DFT results

Task: estimate the GAM result for MgBr$_2$ (space group Fm$\bar{3}$m) (remark: doubtful: the cell is unstable against strain in DFT).
Answer: single-crystal elastic constant C11 101.5 GPa, single-crystal elastic constant C12 2.19 GPa and single-crystal elastic constant C44 -16.91 GPa

Task: estimate the PET-OMat-S (machine-learned potential) result for CuAl$_6$Sb$_2$ (space group P$\bar{6}$2m).
Answer: single-crystal elastic constant C11 54.32 GPa, single-crystal elastic constant C12 84.08 GPa, single-crystal elastic constant C13 39.12 GPa, single-crystal elastic constant C33 84.13 GPa and single-crystal elastic constant C44 6.98 GPa

Q: What does BEEF-vdW give for NbVN (space group P4/nmm) (remark: doubtful)?
A: The single-crystal elastic constant C11 is 462.2 GPa.

Q: What does SevenNet-l3i5 (machine-learned potential) give for Au$_2$AgCu$_2$In (space group P$\bar{6}$m2)?
A: The single-crystal elastic constant C11 is 130.4 GPa, the single-crystal elastic constant C12 is 134.2 GPa, the single-crystal elastic constant C13 is 84.93 GPa, the single-crystal elastic constant C33 is 185.1 GPa and the single-crystal elastic constant C44 is 4.90 GPa.

Task: estimate the MACE-MPA-0 (machine-learned potential) result for Ni3Al4 (space group R-3m).
Answer: single-crystal elastic constant C11 93.36 GPa, single-crystal elastic constant C12 98.22 GPa, single-crystal elastic constant C13 86.14 GPa, single-crystal elastic constant C33 144.5 GPa and single-crystal elastic constant C44 50.12 GPa

Q: What does PBEsol give for TiGe2 (space group I4/mmm) (remark: doubtful: the cell is unstable against strain in DFT)?
A: The single-crystal elastic constant C11 is 97.92 GPa, the single-crystal elastic constant C12 is 164.2 GPa, the single-crystal elastic constant C13 is 86.62 GPa, the single-crystal elastic constant C33 is 209.3 GPa and the single-crystal elastic constant C44 is 101.6 GPa.

Task: estimate the PBEsol result for CaSc$_2$Te$_4$ (space group I422) (remark: doubtful: the cell is unstable against strain in DFT).
Answer: single-crystal elastic constant C11 32.30 GPa, single-crystal elastic constant C12 20.12 GPa, single-crystal elastic constant C13 12.97 GPa, single-crystal elastic constant C33 84.46 GPa and single-crystal elastic constant C44 -14.08 GPa

Task: estimate the PBEsol result for Ti2Nb2IrCu (space group P4/mmm) (remark: doubtful: the cell is unstable against strain in DFT).
Answer: single-crystal elastic constant C11 187.1 GPa, single-crystal elastic constant C12 234.9 GPa, single-crystal elastic constant C13 164.4 GPa, single-crystal elastic constant C33 206.3 GPa and single-crystal elastic constant C44 98.09 GPa

Task: estimate the MACE-MPA-0 (machine-learned potential) result for Ti$_3$MoCu$_4$ (space group R$\bar{3}$m).
Answer: single-crystal elastic constant C11 220.5 GPa, single-crystal elastic constant C12 126.9 GPa, single-crystal elastic constant C13 74.47 GPa, single-crystal elastic constant C33 259.3 GPa and single-crystal elastic constant C44 18.36 GPa

Task: estimate the PET-OMat-S (machine-learned potential) result for Cu5In2Sn (space group I4/mmm).
Answer: single-crystal elastic constant C11 85.49 GPa, single-crystal elastic constant C12 91.07 GPa, single-crystal elastic constant C13 83.87 GPa, single-crystal elastic constant C33 120.6 GPa and single-crystal elastic constant C44 41.47 GPa

Task: estimate the PET-OMAD-S (machine-learned potential) result for CaZn$_2$Bi$_2$ (space group P$\bar{3}$m1) (remark: doubtful: the cell is unstable against strain in DFT).
Answer: single-crystal elastic constant C11 67.70 GPa, single-crystal elastic constant C12 30.77 GPa, single-crystal elastic constant C13 28.22 GPa, single-crystal elastic constant C33 60.70 GPa and single-crystal elastic constant C44 -11.85 GPa

Task: estimate the PET-OMat-S (machine-learned potential) result for WCoCu (space group I4mm).
Answer: single-crystal elastic constant C11 200.9 GPa, single-crystal elastic constant C12 254.6 GPa, single-crystal elastic constant C13 193.2 GPa, single-crystal elastic constant C33 265.2 GPa and single-crystal elastic constant C44 110.6 GPa

Task: estimate the SevenNet-0 (machine-learned potential) result for YZnAl$_4$ (space group F$\bar{4}$3m).
Answer: single-crystal elastic constant C11 91.83 GPa, single-crystal elastic constant C12 60.07 GPa and single-crystal elastic constant C44 -111.6 GPa

Q: What does PET-OMat-S (machine-learned potential) give for Ti2Ni (space group I4/mcm)?
A: The single-crystal elastic constant C11 is 132.4 GPa, the single-crystal elastic constant C12 is 157.7 GPa, the single-crystal elastic constant C13 is 93.23 GPa, the single-crystal elastic constant C33 is 190.9 GPa and the single-crystal elastic constant C44 is 11.94 GPa.

Task: estimate the PET-MAD-S 1.6 (machine-learned potential) result for Fr$_3$Bi (space group P6$_3$/mmc).
Answer: single-crystal elastic constant C11 8.64 GPa, single-crystal elastic constant C12 20.36 GPa, single-crystal elastic constant C13 3.55 GPa, single-crystal elastic constant C33 29.34 GPa and single-crystal elastic constant C44 1.76 GPa

Task: estimate the MACE-MPA-0 (machine-learned potential) result for Sr$_2$CoPO$_6$ (space group Fm$\bar{3}$m).
Answer: single-crystal elastic constant C11 131.7 GPa, single-crystal elastic constant C12 148.7 GPa and single-crystal elastic constant C44 108.0 GPa

Q: What does PBEsol give for Ni$_7$Ir (space group P4/mmm) (remark: doubtful: the cell is unstable against strain in DFT)?
A: The single-crystal elastic constant C11 is 440.4 GPa, the single-crystal elastic constant C12 is 36.48 GPa, the single-crystal elastic constant C13 is 202.6 GPa, the single-crystal elastic constant C33 is 355.3 GPa and the single-crystal elastic constant C44 is 140.6 GPa.

Q: What does r2SCAN give for Ti$_5$Pt$_4$Al (space group P4/mmm) (remark: doubtful: the cell is unstable against strain in DFT)?
A: The single-crystal elastic constant C11 is 176.6 GPa, the single-crystal elastic constant C12 is 217.9 GPa, the single-crystal elastic constant C13 is 134.6 GPa, the single-crystal elastic constant C33 is 297.5 GPa and the single-crystal elastic constant C44 is 63.16 GPa.

Task: estimate the PET-OMAD-S (machine-learned potential) result for V$_3$Pt$_4$ (space group I4/mmm).
Answer: single-crystal elastic constant C11 247.9 GPa, single-crystal elastic constant C12 290.4 GPa, single-crystal elastic constant C13 184.4 GPa, single-crystal elastic constant C33 390.4 GPa and single-crystal elastic constant C44 109.6 GPa

Task: estimate the PET-OMat-S (machine-learned potential) result for Ti$_6$SnBi$_2$ (space group P$\bar{6}$2m) (on the lattice of Zr6SnBi2).
Answer: single-crystal elastic constant C11 2.74 GPa, single-crystal elastic constant C12 74.81 GPa, single-crystal elastic constant C13 27.47 GPa, single-crystal elastic constant C33 37.37 GPa and single-crystal elastic constant C44 16.40 GPa

Q: What does PET-OMat-S (machine-learned potential) give for BaCa$_6$ (space group R$\bar{3}$)?
A: The single-crystal elastic constant C11 is 27.61 GPa, the single-crystal elastic constant C12 is 9.66 GPa, the single-crystal elastic constant C13 is 4.00 GPa, the single-crystal elastic constant C33 is 30.73 GPa and the single-crystal elastic constant C44 is 4.35 GPa.

Task: estimate the PBEsol result for Sc$_3$Ni$_2$Cd (space group P4/mmm) (remark: doubtful).
Answer: single-crystal elastic constant C11 134.0 GPa and single-crystal elastic constant C12 83.27 GPa

Task: estimate the LDA result for RbAgSiH$_6$ (space group P312) (remark: doubtful: the cell is unstable against strain in DFT).
Answer: single-crystal elastic constant C11 49.35 GPa, single-crystal elastic constant C12 50.17 GPa, single-crystal elastic constant C13 20.12 GPa, single-crystal elastic constant C33 39.84 GPa and single-crystal elastic constant C44 3.65 GPa

Q: What does PET-MAD-S 1.6 (machine-learned potential) give for Ga2AlN2Sb (space group P3m1)?
A: The single-crystal elastic constant C11 is 207.7 GPa, the single-crystal elastic constant C12 is 91.48 GPa, the single-crystal elastic constant C13 is 5.61 GPa, the single-crystal elastic constant C33 is 119.2 GPa and the single-crystal elastic constant C44 is -0.51 GPa.

Task: estimate the SevenNet-l3i5 (machine-learned potential) result for Pd$_2$Te (space group P6$_3$/mmc).
Answer: single-crystal elastic constant C11 106.5 GPa, single-crystal elastic constant C12 112.8 GPa, single-crystal elastic constant C13 82.01 GPa, single-crystal elastic constant C33 93.28 GPa and single-crystal elastic constant C44 41.54 GPa

Q: What does MACE-MPA-0 (machine-learned potential) give for Cu$_2$SnSTe$_2$ (space group P3m1)?
A: The single-crystal elastic constant C11 is 55.44 GPa, the single-crystal elastic constant C12 is 67.41 GPa, the single-crystal elastic constant C13 is 50.17 GPa, the single-crystal elastic constant C33 is 82.21 GPa and the single-crystal elastic constant C44 is 13.56 GPa.

Task: estimate the PET-MAD-S 1.6 (machine-learned potential) result for Au$_6$Cd (space group R$\bar{3}$).
Answer: single-crystal elastic constant C11 133.9 GPa, single-crystal elastic constant C12 87.98 GPa, single-crystal elastic constant C13 72.38 GPa, single-crystal elastic constant C33 154.6 GPa and single-crystal elastic constant C44 7.17 GPa

Q: What does r2SCAN give for Zr$_3$Ir (space group Pm$\bar{3}$n) (remark: doubtful: the cell is unstable against strain in DFT)?
A: The single-crystal elastic constant C11 is 177.0 GPa, the single-crystal elastic constant C12 is 129.9 GPa and the single-crystal elastic constant C44 is -64.30 GPa.

Q: What does MACE-MPA-0 (machine-learned potential) give for ScN (space group P42/mnm) (remark: doubtful: the cell is unstable against strain in DFT)?
A: The single-crystal elastic constant C11 is 72.41 GPa, the single-crystal elastic constant C12 is 125.5 GPa, the single-crystal elastic constant C13 is 120.9 GPa, the single-crystal elastic constant C33 is 201.5 GPa and the single-crystal elastic constant C44 is 58.19 GPa.

Task: estimate the PBEsol result for CrPd$_2$PtNi$_4$ (space group P4/mmm) (remark: not the ground state).
Answer: single-crystal elastic constant C11 304.3 GPa, single-crystal elastic constant C12 185.6 GPa, single-crystal elastic constant C13 174.7 GPa, single-crystal elastic constant C33 271.3 GPa, single-crystal elastic constant C44 131.1 GPa and Poisson's ratio (Voigt–Reuss–Hill average) 0.309

Q: What does PET-OMat-S (machine-learned potential) give for Ca (space group I4/mmm)?
A: The single-crystal elastic constant C11 is 12.62 GPa, the single-crystal elastic constant C12 is 18.18 GPa, the single-crystal elastic constant C13 is 14.68 GPa, the single-crystal elastic constant C33 is 18.83 GPa and the single-crystal elastic constant C44 is 12.91 GPa.

Task: estimate the SevenNet-l3i5 (machine-learned potential) result for WCu12 (space group Im-3).
Answer: single-crystal elastic constant C11 228.0 GPa, single-crystal elastic constant C12 109.6 GPa and single-crystal elastic constant C44 -25.88 GPa